r²SCAN+SOC gives Au2ZnSnS3Te in Cm a N(E) within ~0.2 eV of EF of 0.108 states/eV per atom.
DFT (r2SCAN) gives CdCu2O3 in Pmmn an average volume per atom of 11.8 Å^3/atom.
DFT (r2SCAN) predicts that AlB2PAs2 in Imm2 (+1.2% uniaxial strain along [010]) has an E(ε) − E(0) of 1.585 meV per atom and an axial stress under uniaxial loading (tensile positive) of 2.709 GPa.
rVV10 predicts that SrBi2O4 in R-3m (remark: without LO-TO splitting) has a highest phonon wavenumber at q = 0 (without LO–TO splitting) of 637 cm^-1.
sX-LDA gives GaBP2 in P3m1 (ε_biax = +0.8% in the (10-10) plane) a calculated band gap of 0.54 eV.
DFT (r2SCAN) gives Al5Bi2As2Sb in R3m a mass per unit volume of 4.937 g/cm3, an average distance from each atom to its closest neighbor of 2.574 angstrom, a unit-cell edge length a of 4.277 angstrom, a c lattice constant of 52.52 angstrom and a mean distance between the bismuth site and the 4 closest atoms of 2.691 angstrom.
PET-OMAD-S (machine-learned potential) gives ordered Cd0.25Zn0.75Se in R3m (ε_biax = +1.2% in the (11-20) plane) an average volume per atom of 24.1 Å^3/atom.
HSEsol gives RuRh2Pt in I-4m2 an average volume per atom of 13.5 Å^3/atom.
DFT (r2SCAN) predicts that InB4PSbAs3 in P1 has a static dielectric constant of 12.4.
DFT (r2SCAN) gives Al3InSb2Bi2 in Fmm2 a mean separation ⟨d⟩ between aluminum and its 4 closest neighbors of 2.719 angstrom.
r²SCAN+rVV10 predicts that Cd2Mn3SSe4 in R3m (lattice parameters set to Cd2Zn3SSe4 values) has a largest on-site spin moment of 4.468 μ_B.
hybrid DFT (HSE06) predicts that PdAg2F6 in P-31m has a calculated band gap of 2.21 eV.